Computed values

formula  symmetry  method  Ga 4p orbital occupancy per atom  centre of gravity of the occupied Ga 4p states with respect to the Fermi energy [eV]
Mg4In3Ga2  C2/m  r2SCAN  2.9  -3.09